Computed values

Ge1 Pd4 Si1 (C2/m) by DFT (PBEsol) => density 9.331 g/cm³, mean distance to the nearest neighbour 2.446 Å, lattice constant a 6.922 Å, lattice constant b 4.090 Å, lattice constant c 6.949 Å, β of the conventional cell 107.8 °